Computed values

Task: estimate the r2SCAN+rVV10 result for Cs3NbSe2S2 (Fmm2).
Answer: calculated Eg^dir 2.56 eV

Task: estimate the r2SCAN result for Y2CS (R-3m).
Answer: mass per unit volume 4.83 g/cm³, ΔE vs. competing phases -44 meV per atom and crystal binding energy relative to isolated atoms 6.24 eV atom⁻¹

Task: estimate the PBEsol with the coupling to phonons result for SrAuSi (P-6m2).
Answer: Sommerfeld coefficient 5.57 mJ/(mol K²)

Task: estimate the phonons alone in PBEsol, at 300 K result for Ti2W3Ni (P4/mmm).
Answer: electron mean free path at 300 K 6.5 nm

Task: estimate the r2SCAN result for lithium thiocyanate (Pmn21).
Answer: minimum principal strain per unit electric field along the polar axis -5.7 pC/N, maximum shear piezoelectric coefficient 11.4 pC/N and k²_max (thickness-shear mode) 1.8 %

Q: What does r2SCAN+rVV10, with polar phonons by Feynman's polaron give for KMgP (P4/nmm)?
A: The effective mass of the large hole polaron is 1.562 mₑ.

Task: estimate the r2SCAN+rVV10, from the optical spectrum result for NaTa2Nb2O6 (P4/mmm).
Answer: free-carrier plasma frequency ωp 3.45 eV

Q: What does r2SCAN give for V3Pt (P4/mmm) (spin-unpolarized)?
A: The ΔHf is -0.33 eV atom⁻¹.

Q: What does r2SCAN give for CsBS2 (I4/mcm)?
A: The mass per unit volume is 2.57 g/cm³, the ΔE vs. competing phases is 56 meV per atom and the crystal binding energy relative to isolated atoms is 4.18 eV atom⁻¹.

Task: estimate the r2SCAN result for B20 osmium monosilicide.
Answer: ΔHf -0.38 eV atom⁻¹
When OsSi (P213) is measured, the formation enthalpy is -65.2 kJ/mol (298 K).

Task: estimate the time-dependent LDA result for MgCl2 (Pnma).
Answer: TDDFT principal electron energy-loss peak position 20.2 eV

Task: estimate the r2SCAN result for KCuTe (P63/mmc) (temperature: 600, doping: 20).
Answer: thermoelectric power factor (PF) along the most favorable axis divided by that of an untextured polycrystal, for holes 1.51

Q: What does r2SCAN give for K2ThO3 (C2/m)?
A: The calculated band gap Eg is 4.36 eV.

Q: What does LDA give for BaAuPb (P-6m2)?
A: The mass per unit volume is 10.36 g/cm³ and the total DOS at the Fermi energy is 0.33 per eV per atom.

Task: estimate the HSE06 result for Lu3In3SiF22 (Fm-3m).
Answer: calculated Eg^dir 7.53 eV

Q: What does r2SCAN give for CuZn4Al (P3m1)?
A: The mass per unit volume is 7.01 g/cm³, the ΔE vs. competing phases is 74 meV per atom, the crystal binding energy relative to isolated atoms is 2.24 eV atom⁻¹ and the total DOS at the Fermi energy is 0.28 per eV per atom.

Q: What does r2SCAN give for PrBi2AuO4 (P4/mmm) (remark: 4f moments left out)?
A: The net magnetic moment μ is 0.00 μB/atom.

Q: What does a fit to the RPA's screening (on r2SCAN's bands) give for InSiHS (P21/m)?
A: The screening wave vector is 1.09 Å⁻¹.

Q: What does r2SCAN give for Zr3V3Ga8 (Immm)?
A: The ΔHf is -0.44 eV atom⁻¹.

Task: estimate the r2SCAN result for olivine-type Mg2SnS4.
Answer: ΔHf -1.16 eV atom⁻¹

Task: estimate the r2SCAN result for dolomite-type CaSn(BO3)2.
Answer: pressure coefficient of the highest zone-center phonon frequency 5.19 cm⁻¹ per GPa, mode Grüneisen parameter γi for the highest zone-centre optical mode 0.51, frequency–pressure slope of the highest-lying Raman line 5.49 cm⁻¹ per GPa, lowest mode Grüneisen parameter among Γ-point phonons above 50 cm⁻¹ -0.26, hydrostatic bulk modulus 122 GPa and ω_max(Γ) without LO-TO splitting 1241 cm^-1

Q: What does r2SCAN give for LiPd2CuH (P4/mmm)?
A: The ΔHf is -0.29 eV atom⁻¹.

Task: estimate the r2SCAN result for La7Th8Al5 (P4/m).
Answer: net magnetic moment μ 0.00 μB/atom

Task: estimate the G0W0 from r2SCAN result for Cs2TiN2 (Ibam).
Answer: smallest direct quasiparticle gap from G0W0 on top of r2SCAN 2.49 eV and Eg,dir − Eg (G0W0 on r2SCAN) 0.02 eV